We ran r2SCAN meta-GGA on Y2ZrO5 (C2/c) and found that its density is 5.08 g/cm3 and its cohesive energy of the solid is 7.29 eV atom⁻¹.
We ran r²SCAN+rVV10 on ordered Ba0.2Sr0.6Ca0.2O (I4mm) and found that its density is 5.00 g/cm3, its decomposition energy ΔEd (compound minus competing phases) is 64 meV/atom and its cohesive energy of the solid is 5.44 eV atom⁻¹.
When Mo2NH (Imma) is calculated with r2SCAN meta-GGA, the density is 9.10 g/cm3, the decomposition energy ΔEd (compound minus competing phases) is 66 meV/atom, the cohesive energy of the solid is 4.81 eV atom⁻¹ and the D(EF) is 0.41 per eV per atom.
When RbS (Cmce) is calculated with r²SCAN+rVV10, the density is 2.75 g/cm3, the decomposition energy ΔEd (compound minus competing phases) is 12 meV/atom and the cohesive energy of the solid is 3.05 eV atom⁻¹. As measured, RbS (phase not stated) has a density of 2.79 g/cm³.
When Sr2Ca3N6 (C2/m) is calculated with r2SCAN meta-GGA, the density is 3.15 g/cm3, the decomposition energy ΔEd (compound minus competing phases) is 87 meV/atom, the cohesive energy of the solid is 4.19 eV atom⁻¹ and the D(EF) is 0.33 per eV per atom.
When K2LiVO4 (C2/m) is calculated with r2SCAN meta-GGA, the density is 2.77 g/cm3, the decomposition energy ΔEd (compound minus competing phases) is -28 meV/atom and the cohesive energy of the solid is 4.86 eV atom⁻¹.
When VOsBe (Pnma) is calculated with r2SCAN meta-GGA, the density is 11.57 g/cm3, the cohesive energy of the solid is 5.75 eV atom⁻¹ and the D(EF) is 0.491 per eV per atom.
We ran r2SCAN meta-GGA on MgTi2H6 (Immm) and found that its density is 3.08 g/cm3, its decomposition energy ΔEd (compound minus competing phases) is 32 meV/atom, its cohesive energy of the solid is 3.21 eV atom⁻¹ and its D(EF) is 0.21 per eV per atom.
When Ca3InTeI5 (R3m) is calculated with optB86b-vdW, the density is 4.28 g/cm3 and the decomposition energy ΔEd (compound minus competing phases) is 28 meV/atom.
When LiZnPS4 (I-4) is calculated with r²SCAN+rVV10, the density is 2.63 g/cm3, the decomposition energy ΔEd (compound minus competing phases) is -2 meV/atom and the cohesive energy of the solid is 3.52 eV atom⁻¹.
We ran DFT (PBEsol) on NbFe2Al7 (Amm2) and found that its density is 4.66 g/cm3 and its D(EF) is 0.23 per eV per atom.
When Mo2O5 (C2/m) is calculated with r²SCAN+U, the density is 4.34 g/cm3 and the decomposition energy ΔEd (compound minus competing phases) is 92 meV/atom.
When BaI2 (P-3m1) is calculated with rev-vdW-DF2, the density is 4.26 g/cm3. Experiment gives BaI2 (C23, Pnma) a density of 5.15 g/cm³.
When Ca2FeNbO6 (R3) is calculated with PBE+U, the density is 4.17 g/cm3.
We ran r2SCAN meta-GGA on ThU3N4 (P4/mmm) and found that its density is 13.42 g/cm3, its decomposition energy ΔEd (compound minus competing phases) is 41 meV/atom, its cohesive energy of the solid is 6.71 eV atom⁻¹ and its D(EF) is 0.61 per eV per atom.
We ran r2SCAN meta-GGA on SrBe2(BO3)(PO4) (Pc) and found that its density is 3.49 g/cm3, its decomposition energy ΔEd (compound minus competing phases) is 38 meV/atom and its cohesive energy of the solid is 6.14 eV atom⁻¹.
We ran DFT (PBE) on Cs3Cu8Se6 (C2/m) and found that its density is 5.82 g/cm3, its decomposition energy ΔEd (compound minus competing phases) is 25 meV/atom, its cohesive energy of the solid is 3.17 eV atom⁻¹ and its D(EF) is 0.34 per eV per atom.
When BaMn3O4 (Fm-3m) is calculated with r2SCAN meta-GGA, the density is 5.64 g/cm3, the decomposition energy ΔEd (compound minus competing phases) is 387 meV/atom, the cohesive energy of the solid is 4.66 eV atom⁻¹ and the D(EF) is 0.07 per eV per atom.
We ran DFT (PBE) on RbLi5O2F2 (C222) and found that its density is 2.77 g/cm3, its decomposition energy ΔEd (compound minus competing phases) is 90 meV/atom and its cohesive energy of the solid is 3.87 eV atom⁻¹.
We ran r²SCAN+rVV10 on β-NaFeO2 and found that its density is 3.47 g/cm3, its decomposition energy ΔEd (compound minus competing phases) is -51 meV/atom and its cohesive energy of the solid is 4.75 eV atom⁻¹. In the lab, it shows a density of 3.36 g/cm³ (β, orthorhombic, calculated from X-ray cell).
We ran r²SCAN+rVV10 on alpha-Rb2Te and found that its density is 3.68 g/cm3, its decomposition energy ΔEd (compound minus competing phases) is -153 meV/atom and its cohesive energy of the solid is 2.59 eV atom⁻¹. As measured, Rb2Te (phase not stated) has a density of 3.62 g/cm³ (pycnometric).
We ran r2SCAN meta-GGA on RhO3 (R-3c) and found that its density is 6.13 g/cm3, its decomposition energy ΔEd (compound minus competing phases) is 394 meV/atom, its cohesive energy of the solid is 3.82 eV atom⁻¹ and its D(EF) is 0.40 per eV per atom.
When LiPrPtSn (P63mc) is calculated with r2SCAN meta-GGA, the density is 8.82 g/cm3, the decomposition energy ΔEd (compound minus competing phases) is 64 meV/atom and the D(EF) is 0.48 per eV per atom.
We ran r2SCAN meta-GGA on layered hexagonal MgMoN2 and found that its density is 6.38 g/cm3, its decomposition energy ΔEd (compound minus competing phases) is -228 meV/atom and its cohesive energy of the solid is 5.30 eV atom⁻¹.
We ran r2SCAN meta-GGA on Li11N4 (P-6m2) and found that its density is 1.25 g/cm3, its decomposition energy ΔEd (compound minus competing phases) is 61 meV/atom, its cohesive energy of the solid is 2.82 eV atom⁻¹ and its D(EF) is 0.23 per eV per atom.
When AgFeOBr2 (Pca21) is calculated with r²SCAN+U+rVV10, the density is 4.75 g/cm3.
When Sr4Fe3O10 (I4/mmm) is calculated with r2SCAN meta-GGA, the density is 5.53 g/cm3, the decomposition energy ΔEd (compound minus competing phases) is -3 meV/atom, the cohesive energy of the solid is 5.30 eV atom⁻¹ and the D(EF) is 0.11 per eV per atom.
We ran r2SCAN meta-GGA on MnCo3 (Fm-3m) and found that its density is 8.36 g/cm3, its cohesive energy of the solid is 4.45 eV atom⁻¹ and its D(EF) is 0.65 per eV per atom.
When OsBe2B3 (R3m) is calculated with r2SCAN meta-GGA, the density is 8.81 g/cm3, the cohesive energy of the solid is 5.60 eV atom⁻¹ and the D(EF) is 0.22 per eV per atom.
When Co3V3O8 (R-3m) is calculated with r2SCAN meta-GGA, the density is 5.24 g/cm3, the decomposition energy ΔEd (compound minus competing phases) is 5 meV/atom, the cohesive energy of the solid is 5.68 eV atom⁻¹ and the D(EF) is 0.26 per eV per atom.
We ran r2SCAN meta-GGA on BeZn2As2 (P-4m2) and found that its density is 5.45 g/cm3, its decomposition energy ΔEd (compound minus competing phases) is 89 meV/atom, its cohesive energy of the solid is 2.61 eV atom⁻¹ and its D(EF) is 0.04 per eV per atom.
We ran DFT (PBEsol) on Ti2Te (C2/m) and found that its density is 6.27 g/cm3 and its D(EF) is 0.78 per eV per atom.